InGeI3(110) in Cmcm, #63, 16.5 Å thick film; HSE06 (remark: doubtful: the cells may differ in a second way, such as a distortion that only some of them made, so their differences needn't come from the stated change); calculated bandgap energy: 2.48 eV
Al3PdSr in I4mm, #107; optB86b-vdW; calculated bandgap energy: 0.00 eV
FeNaH3(11-20) in P6_3/mmc, #194, 7.5 Å thick film; HSE06; calculated bandgap energy: 0.00 eV
RuHfSi(010) in Pnma, #62, 6.1 Å thick film; HSEsol; calculated bandgap energy: 0.00 eV
Zn2HgS3(010) in Fdd2, #43, 5.9 Å thick film; r2SCAN; calculated bandgap energy: 2.15 eV
Zn4MgSe4Te in Imm2, #44; HSEsol; calculated bandgap energy: 2.02 eV
Bi2HgRb2Cs2 in R-3m, #166; HSE06; calculated bandgap energy: 0.84 eV
Hf4SbAsP2(11-20) in P-6m2, #187, 3.7 Å thick film; HSE06; calculated bandgap energy: 0.00 eV